Relaxed structures from a DFT study of a regular Al-O bond near the interface of amorphous Al2O3 on β-Ga2O3(-201)

They can include metastable forms and reference structures, such as a clean host or a free molecule. Learned potentials proposed many of the starting structures, and made any amorphous part.

A reaction's end (Al48Ga60H2O162), relaxed in r2SCAN:
272
Lattice="10.5862 0 0 0.3246 10.5813 0 0 0 25.3893" pbc="T T T"
Al 0.463 9.936 0.032
Ga 5.979 8.703 0.144
Ga 3.697 6.681 0.238
Ga 9.883 2.271 0.344
Ga 7.842 0.155 0.431
Ga 1.698 4.255 0.433
O 3.384 4.877 0.834
O 5.436 7.029 0.912
O 0.99 2.689 1.084
O 0.396 5.524 1.075
O 7.612 9.092 1.05
O 4.761 9.976 1.109
O 9.599 0.481 1.182
O 3.881 1.926 1.24
O 6.208 4.027 1.161
O 8.386 6.147 1.174
O 6.651 1.444 1.26
O 2.607 7.707 1.292
O 10.49 8.502 1.317
O 1.851 10.439 1.318
O 8.825 3.397 1.422
Ga 4.346 3.775 2.094
Ga 6.469 5.907 2.073
Ga 2.08 1.617 2.23
Ga 8.7 8.038 2.198
Ga 3.216 9.287 2.178
Ga 1.043 7.197 2.253
Ga 5.069 0.807 2.424
Ga 7.274 2.91 2.478
Ga 9.392 4.956 2.484
Ga 10.851 10.126 2.634
O 2.77 3.221 3.169
O 4.946 5.314 3.152
O 7.146 7.376 3.198
O 3.319 0.398 3.303
O 5.51 2.536 3.337
O 9.904 6.726 3.266
O 7.668 4.654 3.363
O 2.079 6.041 3.433
O 4.287 8.206 3.439
O 1.494 8.845 3.415
O 0.634 1.092 3.49
O 9.268 9.463 3.463
O 6.459 10.268 3.512
O 8.328 1.778 3.6
O 10.529 3.941 3.579
Ga 3.788 6.509 3.968
Ga 5.991 8.551 4.027
Ga 1.668 4.367 4.078
Ga 7.798 0.114 4.161
Ga 10.012 2.276 4.154
Ga 9.757 6.895 5.139
Ga 3.196 0.534 5.161
Ga 5.381 2.66 5.197
Ga 7.563 4.781 5.216
Ga 1.385 8.966 5.257
O 4.899 0.97 5.72
O 9.269 5.218 5.731
O 0.855 7.289 5.745
O 7.079 3.093 5.753
O 3.071 9.446 5.76
O 4.227 3.853 5.944
O 1.498 4.498 5.941
O 3.67 6.617 5.874
O 5.866 8.723 5.909
O 7.69 0.271 6.001
O 2.064 1.729 5.968
O 9.874 2.401 6.001
O 6.411 5.975 5.95
O 8.612 8.069 5.955
O 10.796 10.18 5.985
Ga 4.856 5.392 6.95
Ga 4.103 8.363 6.948
Ga 0.507 1.146 6.991
Ga 8.11 2.038 7.017
Ga 2.684 3.263 6.981
Ga 10.294 4.153 6.991
Ga 1.905 6.243 6.962
Ga 7.057 7.501 6.966
Ga 9.237 9.6 6.993
Ga 6.258 10.493 6.979
O 9.321 0.787 8.008
O 6.551 1.454 8.009
O 0.922 2.91 7.998
O 8.736 3.582 8.016
O 3.111 5.032 7.991
O 0.354 5.669 8.008
O 5.282 7.134 7.981
O 2.532 7.789 7.962
O 7.464 9.24 7.995
O 4.721 9.901 7.986
O 1.546 0.074 8.22
O 3.728 2.199 8.21
O 5.897 4.329 8.213
O 8.09 6.432 8.217
O 10.276 8.532 8.221
Ga 3.244 0.515 8.766
Ga 5.409 2.655 8.794
Ga 7.581 4.77 8.807
Ga 9.783 6.857 8.795
Ga 1.387 8.97 8.776
Ga 5.174 7.261 9.847
Ga 9.198 0.918 9.865
Ga 0.791 3.051 9.858
Ga 2.983 5.159 9.861
Ga 7.35 9.371 9.858
O 0.31 1.363 10.409
O 2.494 3.475 10.406
O 4.676 5.593 10.436
O 6.866 7.691 10.424
O 9.043 9.814 10.417
O 5.862 0 10.606
O 3.123 0.646 10.626
O 8.038 2.121 10.628
O 10.215 4.247 10.626
O 4.006 8.449 10.613
O 1.258 9.098 10.634
O 5.296 2.78 10.656
O 7.473 4.9 10.673
O 1.827 6.348 10.657
O 9.669 6.997 10.66
Ga 1.355 0.285 11.629
Ga 6.483 1.534 11.645
Ga 4.643 9.991 11.623
Ga 3.533 2.416 11.663
Ga 8.668 3.663 11.657
Ga 5.7 4.535 11.709
Ga 0.26 5.771 11.682
Ga 7.892 6.637 11.71
Ga 2.457 7.879 11.659
Ga 10.086 8.741 11.665
O 1.988 1.814 12.641
O 10.708 10.291 12.63
O 4.733 1.174 12.71
O 6.931 3.3 12.734
O 4.129 3.962 12.667
O 6.326 6.072 12.706
O 8.53 8.179 12.666
O 2.876 9.615 12.665
O 7.521 0.452 12.833
O 9.715 2.586 12.831
O 1.299 4.685 12.849
O 9.119 5.42 12.768
O 0.686 7.539 12.781
O 5.683 8.917 12.828
O 3.462 6.852 12.944
Ga 9.219 0.906 13.348
Ga 0.823 3.007 13.392
Ga 7.367 9.357 13.413
Ga 2.967 5.157 13.455
Ga 5.16 7.277 13.462
Al 2.789 9.734 14.435
Al 4.666 1.208 14.515
Al 6.886 3.38 14.533
Al 9.137 5.497 14.592
Al 0.561 7.643 14.595
O 4.448 10.149 14.937
O 6.294 1.758 14.993
O 1.294 0.249 15.145
O 8.545 3.875 15.066
O 0.188 5.974 15.11
O 9.086 0.982 15.185
O 0.739 2.922 15.221
O 5.665 4.53 15.204
O 2.163 8.236 15.155
O 2.881 5.052 15.263
O 8.011 6.679 15.31
O 5.332 7.373 15.309
O 7.264 9.491 15.254
O 3.523 2.307 15.35
O 9.986 8.757 15.394
Al 6.432 6.07 15.918
Al 1.855 1.718 16.012
Al 7.304 0.677 16.113
Al 4.063 3.895 16.089
Al 9.638 2.734 16.208
Al 5.561 9.052 16.161
Al 10.503 10.356 16.169
Al 1.355 5.151 16.44
Al 8.458 8.292 16.421
Al 2.34 8.304 16.96
O 5.638 0.126 17.054
O 0.108 1.374 17.125
O 7.969 2.262 17.05
O 10.471 4.176 17.183
O 8.718 10.201 17.235
O 1.505 6.776 17.343
O 6.744 8.076 17.334
O 3.948 9.04 17.257
O 2.64 4.156 17.42
O 6.931 5.241 17.388
O 2.604 1.03 17.548
O 1.038 9.452 17.452
O 5.091 3.505 17.656
O 9.311 7.186 17.694
Al 4.089 0.13 17.912
Al 6.971 3.393 18.085
Al 1.075 0.423 18.288
Al 8.217 5.929 18.355
Al 3.802 4.093 18.712
Al 0.323 7.412 18.685
Al 7.789 0.513 18.819
Al 10.213 4.088 18.916
O 8.459 4.238 18.982
O 6.619 1.887 19.149
Al 6.619 8.251 19.11
O 10.69 5.735 19.55
O 2.095 7.886 19.633
O 4.364 0.412 19.663
O 4.165 5.54 19.651
O 7.489 6.794 19.71
O 4.917 8.307 19.724
O 7.534 9.614 19.711
O 9.135 0.671 19.895
O 0.462 2.853 19.852
O 10.291 8.569 19.925
O 1.161 0.155 19.958
O 3.483 2.912 19.987
Al 3.596 7.149 20.127
Al 5.21 2.034 20.261
Al 1.938 3.051 20.816
Al 4.41 9.686 20.801
Al 10.523 1.259 20.903
O 5.829 3.684 20.944
Al 1.224 9.085 20.855
Al 9.049 9.588 20.871
Al 5.026 5.257 21.309
Al 0.314 5.813 21.299
Al 7.982 6.483 21.385
O 1.643 4.644 21.657
O 9.232 5.227 21.835
O 4.069 6.811 21.816
O 2.911 9.403 21.776
O 8.631 8.019 21.933
O 10.595 10.225 21.926
O 5.39 1.435 21.961
O 1.57 1.81 21.956
O 6.396 6.218 22.043
O 0.894 7.313 22.005
O 5.534 9.278 22.098
O 9.492 2.197 22.238
O 8.137 10.533 22.327
Al 6.151 0.036 22.748
Al 5.603 3.088 22.735
O 4.24 4.316 22.681
Al 5.47 7.598 22.84
Al 8.883 3.724 22.893
Al 2.63 4.747 23.149
Al 9.258 0.635 23.218
O 7.18 3.676 23.473
Al 3.099 9.395 23.567
Al 1.736 1.712 23.681
Al 0.974 7.355 23.739
Al 8.617 8.279 23.683
O 6.909 7.929 24.015
O 3.049 0.518 24.107
O 2.056 3.402 24.152
H 5.232 5.378 24.155
O 2.184 6.11 24.215
O 9.859 7.033 24.247
O 4.257 8.136 24.209
O 1.52 8.939 24.269
O 0.235 1.022 24.362
O 5.261 2.405 24.399
O 9.736 4.14 24.413
O 9.407 9.72 24.411
O 6.19 10.484 24.505
H 5.658 5.789 24.611
O 8.259 1.672 24.683
Al 6.807 2.87 25.143
Al 4.48 0.963 25.154
Al 9.575 5.652 25.306

A reaction's end (Al48Ga60H2O162), relaxed in r2SCAN:
272
Lattice="10.5862 0 0 0.3246 10.5813 0 0 0 25.3893" pbc="T T T"
Al 6.897 2.989 0.044
Al 0.461 9.955 0.019
Ga 5.952 8.679 0.142
Ga 3.664 6.649 0.242
Ga 9.846 2.268 0.335
Ga 7.795 0.181 0.368
Ga 1.659 4.252 0.421
O 5.428 6.932 0.81
O 3.337 4.864 0.867
O 7.597 9.105 1.025
O 0.95 2.685 1.069
O 0.343 5.501 1.05
O 4.777 9.931 1.13
O 9.573 0.482 1.156
O 3.899 1.93 1.215
O 8.375 6.16 1.195
O 6.65 1.47 1.298
O 2.587 7.695 1.288
O 10.475 8.508 1.303
O 1.842 10.441 1.306
O 8.695 3.385 1.382
O 6.085 4.022 1.402
Ga 6.388 5.892 2.1
Ga 2.051 1.599 2.208
Ga 4.288 3.785 2.167
Ga 1.007 7.196 2.244
Ga 8.661 8.024 2.168
Ga 3.205 9.28 2.158
Ga 5.047 0.781 2.415
Ga 9.345 4.962 2.474
Ga 7.218 2.903 2.641
Ga 10.812 10.113 2.617
O 2.72 3.2 3.171
O 4.879 5.336 3.228
O 7.089 7.371 3.168
O 3.293 0.397 3.291
O 9.878 6.723 3.267
O 5.463 2.475 3.417
O 7.667 4.645 3.422
O 2.027 6.038 3.437
O 4.25 8.204 3.442
O 1.465 8.841 3.406
O 0.609 1.075 3.476
O 10.486 3.921 3.549
O 9.238 9.44 3.451
O 6.435 10.254 3.527
O 8.324 1.748 3.631
Ga 3.721 6.529 4.002
Ga 5.955 8.54 4.033
Ga 1.618 4.363 4.071
Ga 7.776 0.08 4.172
Ga 10.008 2.257 4.167
Ga 9.743 6.892 5.136
Ga 3.173 0.523 5.151
Ga 1.362 8.964 5.246
Ga 5.358 2.629 5.263
Ga 7.557 4.774 5.267
O 9.268 5.216 5.75
O 4.865 0.939 5.759
O 7.067 3.076 5.774
O 0.836 7.289 5.752
O 3.047 9.438 5.761
O 1.477 4.491 5.938
O 3.636 6.618 5.899
O 5.842 8.707 5.917
O 7.671 0.255 6.011
O 2.046 1.722 5.964
O 9.865 2.395 6.01
O 4.208 3.845 5.968
O 6.392 5.966 5.971
O 8.59 8.059 5.954
O 10.774 10.176 5.982
Ga 0.495 1.137 6.993
Ga 8.099 2.022 7.032
Ga 2.663 3.256 6.985
Ga 10.285 4.147 7.002
Ga 4.835 5.388 6.967
Ga 1.885 6.243 6.972
Ga 7.038 7.492 6.976
Ga 4.079 8.358 6.962
Ga 9.221 9.589 6.994
Ga 6.241 10.473 6.996
O 9.309 0.778 8.013
O 6.535 1.442 8.018
O 0.913 2.904 8.003
O 8.724 3.574 8.022
O 3.092 5.026 7.999
O 0.345 5.662 8.019
O 5.264 7.125 7.991
O 2.513 7.784 7.977
O 7.45 9.226 8.003
O 4.705 9.882 8.006
O 1.532 0.069 8.22
O 3.713 2.192 8.215
O 5.885 4.319 8.221
O 8.077 6.423 8.222
O 10.259 8.526 8.223
Ga 3.23 0.508 8.769
Ga 5.394 2.645 8.801
Ga 7.569 4.761 8.815
Ga 9.769 6.851 8.799
Ga 1.369 8.967 8.78
Ga 9.193 0.912 9.87
Ga 0.788 3.046 9.863
Ga 2.978 5.153 9.867
Ga 5.168 7.254 9.856
Ga 7.346 9.363 9.866
O 0.306 1.358 10.411
O 2.49 3.469 10.411
O 4.671 5.585 10.441
O 6.861 7.683 10.43
O 9.038 9.808 10.42
O 3.119 0.641 10.627
O 8.034 2.117 10.629
O 10.21 4.244 10.626
O 4.002 8.444 10.616
O 1.251 9.095 10.636
O 6.184 10.575 10.61
O 5.292 2.773 10.661
O 7.468 4.895 10.678
O 1.823 6.344 10.66
O 9.664 6.993 10.662
Ga 1.353 0.281 11.629
Ga 6.481 1.53 11.647
Ga 4.641 9.985 11.624
Ga 3.533 2.41 11.666
Ga 8.666 3.659 11.658
Ga 5.699 4.53 11.715
Ga 0.257 5.767 11.681
Ga 7.89 6.632 11.715
Ga 2.454 7.875 11.659
Ga 10.085 8.737 11.668
O 1.987 1.807 12.642
O 10.707 10.287 12.631
O 4.735 1.171 12.713
O 6.932 3.297 12.737
O 4.13 3.954 12.669
O 6.325 6.066 12.71
O 8.529 8.174 12.668
O 2.878 9.613 12.661
O 7.521 0.449 12.833
O 9.715 2.582 12.828
O 1.298 4.68 12.845
O 9.121 5.416 12.77
O 0.688 7.537 12.778
O 5.682 8.911 12.83
O 3.464 6.847 12.941
Ga 9.219 0.904 13.347
Ga 0.823 3.003 13.387
Ga 2.967 5.152 13.448
Ga 7.366 9.354 13.41
Ga 5.16 7.271 13.467
Al 2.8 9.737 14.427
Al 4.677 1.209 14.517
Al 6.895 3.381 14.535
Al 9.149 5.494 14.594
Al 0.572 7.641 14.591
O 4.457 10.15 14.935
O 6.305 1.759 14.996
O 1.3 0.242 15.14
O 8.555 3.873 15.07
O 0.2 5.973 15.107
O 2.178 8.236 15.14
O 9.092 0.984 15.182
O 0.745 2.911 15.213
O 5.676 4.531 15.208
O 7.274 9.488 15.25
O 3.533 2.307 15.349
O 2.89 5.048 15.254
O 8.022 6.676 15.312
O 5.343 7.37 15.312
O 9.997 8.755 15.385
Al 6.444 6.067 15.922
Al 1.865 1.712 16.003
Al 7.315 0.676 16.112
Al 4.074 3.895 16.092
Al 9.653 2.732 16.208
Al 5.577 9.05 16.157
Al 10.508 10.353 16.162
Al 1.379 5.157 16.436
Al 8.472 8.292 16.413
Al 2.363 8.306 16.94
O 5.653 0.125 17.047
O 0.121 1.366 17.119
O 7.99 2.259 17.063
O 10.498 4.173 17.171
O 3.966 9.036 17.25
O 8.737 10.198 17.224
O 1.532 6.786 17.322
O 6.765 8.078 17.332
O 2.672 4.176 17.417
O 6.948 5.243 17.395
O 1.046 9.436 17.448
O 2.615 1.019 17.53
O 5.113 3.502 17.657
O 9.332 7.191 17.686
Al 4.102 0.129 17.901
Al 6.99 3.397 18.099
Al 1.092 0.41 18.276
Al 8.235 5.94 18.351
Al 3.834 4.118 18.715
Al 0.354 7.435 18.654
Al 7.829 0.53 18.81
Al 10.255 4.106 18.906
O 8.499 4.257 18.986
Al 6.655 8.271 19.107
O 6.65 1.887 19.158
O 0.202 5.746 19.506
O 4.379 0.429 19.646
O 4.177 5.582 19.632
O 2.127 7.904 19.627
O 7.519 6.809 19.711
O 4.954 8.348 19.714
O 7.576 9.629 19.701
O 0.49 2.867 19.85
O 1.213 0.142 19.944
O 9.198 0.665 19.86
O 3.467 2.909 19.942
O 10.322 8.553 19.927
Al 3.637 7.189 20.101
Al 5.196 2.047 20.217
Al 1.964 3.07 20.807
O 5.733 3.717 20.828
Al 4.438 9.719 20.804
Al 10.593 1.237 20.87
Al 1.26 9.077 20.865
Al 9.086 9.598 20.858
Al 0.435 5.879 21.244
Al 5.057 5.311 21.298
Al 8.038 6.502 21.38
O 1.721 4.671 21.657
O 9.373 5.293 21.764
O 4.116 6.863 21.791
O 2.948 9.436 21.786
O 5.39 1.471 21.943
O 1.646 1.814 21.942
O 8.653 8.05 21.938
O 10.636 10.215 21.908
O 0.962 7.361 22.012
O 6.443 6.252 22.052
O 5.582 9.327 22.086
O 9.628 2.169 22.183
O 7.852 0.016 22.287
Al 6.196 0.089 22.733
Al 5.654 3.117 22.657
Al 9.115 3.739 22.718
O 4.353 4.409 22.747
Al 5.507 7.649 22.822
O 7.349 3.733 22.857
Al 9.307 0.645 23.188
Al 2.707 4.762 23.164
Al 3.133 9.435 23.579
Al 1.767 1.725 23.67
Al 8.633 8.286 23.69
H 7.281 4.236 23.794
Al 0.99 7.372 23.753
O 6.92 7.973 24.01
O 3.121 0.576 24.101
O 2.106 3.411 24.147
O 2.22 6.13 24.215
O 9.863 7.029 24.245
O 4.294 8.176 24.196
O 0.264 1.02 24.341
O 9.795 4.138 24.328
O 1.545 8.961 24.273
O 5.481 2.543 24.394
O 9.41 9.746 24.385
O 6.241 10.561 24.502
O 8.262 1.75 24.66
H 7.308 4.546 24.887
Al 4.575 1.105 25.098
Al 9.504 5.617 25.27

A reaction's end (Al48Ga60H2O162), relaxed in r2SCAN:
272
Lattice="10.5862 0 0 0.3246 10.5813 0 0 0 25.3893" pbc="T T T"
Al 0.464 9.936 0.03
Ga 5.979 8.702 0.142
Ga 3.698 6.681 0.237
Ga 9.884 2.271 0.342
Ga 7.844 0.155 0.429
Ga 1.7 4.255 0.433
O 3.386 4.877 0.832
O 5.438 7.028 0.91
O 7.614 9.092 1.048
O 0.991 2.689 1.082
O 0.397 5.523 1.073
O 4.762 9.976 1.107
O 9.6 0.481 1.18
O 3.882 1.926 1.238
O 6.209 4.028 1.159
O 8.386 6.147 1.172
O 6.652 1.444 1.258
O 2.608 7.707 1.29
O 10.491 8.502 1.316
O 1.852 10.439 1.317
O 8.826 3.397 1.42
Ga 4.347 3.775 2.092
Ga 6.47 5.907 2.071
Ga 2.081 1.617 2.228
Ga 8.701 8.039 2.196
Ga 3.217 9.287 2.176
Ga 1.044 7.197 2.252
Ga 5.07 0.807 2.422
Ga 7.276 2.911 2.476
Ga 9.393 4.956 2.483
Ga 10.852 10.126 2.633
O 2.772 3.221 3.168
O 4.947 5.314 3.15
O 7.148 7.376 3.197
O 3.32 0.398 3.302
O 5.511 2.536 3.335
O 9.905 6.726 3.264
O 7.669 4.654 3.361
O 2.081 6.04 3.431
O 4.288 8.206 3.437
O 1.495 8.844 3.414
O 0.635 1.092 3.489
O 9.269 9.463 3.461
O 6.46 10.268 3.51
O 8.33 1.778 3.598
O 10.53 3.94 3.577
Ga 3.789 6.509 3.966
Ga 5.992 8.551 4.025
Ga 1.669 4.367 4.076
Ga 7.799 0.114 4.16
Ga 10.014 2.275 4.152
Ga 9.758 6.895 5.137
Ga 3.197 0.534 5.159
Ga 5.382 2.66 5.196
Ga 7.564 4.781 5.214
Ga 1.386 8.966 5.255
O 4.9 0.97 5.719
O 9.27 5.218 5.729
O 0.856 7.288 5.743
O 7.08 3.092 5.751
O 3.072 9.445 5.758
O 4.228 3.853 5.942
O 1.5 4.498 5.94
O 6.412 5.975 5.949
O 3.671 6.617 5.872
O 5.867 8.723 5.907
O 7.691 0.271 5.999
O 2.065 1.729 5.967
O 9.875 2.401 6
O 8.613 8.068 5.953
O 10.797 10.179 5.983
Ga 4.857 5.392 6.948
Ga 4.104 8.362 6.947
Ga 0.508 1.146 6.99
Ga 8.111 2.038 7.016
Ga 2.685 3.263 6.979
Ga 10.295 4.153 6.989
Ga 1.906 6.243 6.96
Ga 7.058 7.501 6.964
Ga 9.238 9.6 6.991
Ga 6.26 10.493 6.977
O 9.322 0.787 8.007
O 6.552 1.454 8.008
O 0.923 2.91 7.997
O 8.737 3.582 8.014
O 3.112 5.032 7.99
O 0.355 5.669 8.007
O 5.283 7.134 7.979
O 2.533 7.788 7.96
O 7.465 9.24 7.994
O 4.722 9.901 7.984
O 1.547 0.073 8.218
O 3.729 2.199 8.208
O 5.898 4.329 8.211
O 8.091 6.432 8.215
O 10.277 8.532 8.219
Ga 3.245 0.515 8.764
Ga 5.41 2.655 8.792
Ga 7.582 4.77 8.806
Ga 9.784 6.857 8.794
Ga 1.388 8.97 8.774
Ga 5.175 7.26 9.846
Ga 9.199 0.918 9.863
Ga 0.792 3.051 9.856
Ga 2.984 5.159 9.859
Ga 7.351 9.371 9.856
O 0.311 1.363 10.408
O 2.495 3.475 10.404
O 4.676 5.593 10.434
O 6.867 7.691 10.422
O 9.043 9.814 10.415
O 5.863 0 10.605
O 3.124 0.645 10.624
O 8.039 2.121 10.627
O 10.216 4.247 10.625
O 4.007 8.448 10.611
O 1.259 9.098 10.632
O 5.297 2.78 10.654
O 7.474 4.9 10.671
O 1.828 6.347 10.656
O 9.67 6.997 10.658
Ga 1.356 0.285 11.627
Ga 6.484 1.534 11.643
Ga 4.644 9.99 11.621
Ga 3.534 2.416 11.661
Ga 8.669 3.663 11.655
Ga 5.701 4.534 11.708
Ga 0.261 5.771 11.68
Ga 7.893 6.637 11.708
Ga 2.458 7.879 11.657
Ga 10.087 8.741 11.663
O 1.988 1.814 12.639
O 10.709 10.29 12.629
O 4.734 1.174 12.709
O 6.932 3.3 12.732
O 4.13 3.962 12.665
O 6.327 6.072 12.704
O 8.531 8.179 12.664
O 2.877 9.615 12.663
O 7.521 0.452 12.832
O 9.716 2.586 12.83
O 1.3 4.685 12.848
O 9.12 5.42 12.767
O 0.687 7.539 12.779
O 5.684 8.917 12.827
O 3.463 6.852 12.942
Ga 9.22 0.906 13.347
Ga 0.824 3.007 13.39
Ga 7.368 9.357 13.412
Ga 2.968 5.157 13.453
Ga 5.161 7.277 13.461
Al 2.791 9.734 14.433
Al 4.667 1.208 14.513
Al 6.887 3.38 14.531
Al 9.138 5.496 14.59
Al 0.562 7.642 14.594
O 4.449 10.149 14.935
O 6.295 1.758 14.992
O 1.295 0.248 15.143
O 8.546 3.875 15.065
O 0.189 5.974 15.109
O 9.087 0.982 15.183
O 0.74 2.921 15.219
O 5.666 4.529 15.202
O 2.164 8.235 15.153
O 3.524 2.307 15.349
O 2.882 5.052 15.262
O 8.012 6.679 15.309
O 5.333 7.373 15.307
O 7.265 9.491 15.252
O 9.987 8.756 15.393
Al 6.433 6.069 15.916
Al 1.856 1.718 16.011
Al 7.305 0.676 16.112
Al 4.064 3.895 16.087
Al 9.639 2.733 16.206
Al 5.562 9.051 16.159
Al 10.504 10.355 16.167
Al 1.356 5.151 16.438
Al 8.459 8.292 16.42
O 7.971 2.261 17.049
Al 2.341 8.304 16.959
O 5.639 0.126 17.052
O 0.109 1.374 17.123
O 10.472 4.175 17.181
O 8.719 10.2 17.234
O 1.506 6.776 17.341
O 6.745 8.076 17.333
O 3.949 9.039 17.256
O 2.642 4.156 17.419
O 6.932 5.241 17.387
O 2.605 1.03 17.546
O 1.04 9.452 17.451
O 5.093 3.505 17.654
O 9.312 7.186 17.693
Al 4.09 0.13 17.91
Al 6.972 3.393 18.084
Al 1.076 0.423 18.287
Al 8.217 5.929 18.353
Al 3.804 4.093 18.711
Al 0.324 7.412 18.684
Al 7.791 0.513 18.818
Al 10.214 4.088 18.914
O 8.461 4.238 18.981
O 6.62 1.887 19.148
Al 6.62 8.251 19.108
O 10.692 5.735 19.549
O 4.167 5.54 19.65
O 2.096 7.885 19.632
O 4.365 0.412 19.662
O 7.49 6.794 19.709
O 4.918 8.307 19.722
O 7.536 9.614 19.709
O 9.137 0.671 19.893
O 0.463 2.853 19.851
O 10.293 8.568 19.924
O 1.163 0.154 19.957
O 3.484 2.913 19.986
Al 3.597 7.149 20.125
Al 5.212 2.034 20.259
Al 1.94 3.051 20.814
Al 4.411 9.686 20.8
Al 10.524 1.259 20.902
O 5.83 3.684 20.943
Al 1.225 9.085 20.853
Al 9.05 9.589 20.869
Al 5.027 5.257 21.308
Al 0.315 5.813 21.298
Al 7.983 6.483 21.384
O 1.644 4.644 21.655
O 9.233 5.227 21.834
O 4.071 6.811 21.814
O 2.912 9.403 21.774
O 8.632 8.019 21.931
O 10.595 10.225 21.924
O 5.391 1.435 21.959
O 1.571 1.811 21.955
O 6.398 6.217 22.042
O 0.895 7.312 22.004
O 5.535 9.278 22.096
O 9.494 2.197 22.236
O 8.138 10.533 22.325
Al 6.152 0.036 22.747
Al 5.604 3.088 22.734
O 4.241 4.316 22.68
Al 5.472 7.598 22.839
Al 8.884 3.724 22.891
Al 2.632 4.747 23.149
Al 9.258 0.635 23.216
O 7.181 3.676 23.471
Al 3.1 9.394 23.566
Al 1.737 1.712 23.679
Al 0.975 7.355 23.738
Al 8.618 8.279 23.682
O 6.91 7.93 24.014
O 3.05 0.518 24.105
H 5.238 5.383 24.147
O 2.057 3.402 24.151
O 2.185 6.11 24.214
O 9.86 7.032 24.246
O 4.259 8.136 24.207
O 1.521 8.939 24.267
O 0.236 1.022 24.36
O 5.262 2.406 24.398
O 9.737 4.14 24.411
O 9.408 9.72 24.41
O 6.191 10.485 24.503
H 5.666 5.786 24.609
O 8.26 1.672 24.681
Al 6.808 2.87 25.142
Al 4.481 0.963 25.152
Al 9.576 5.652 25.305
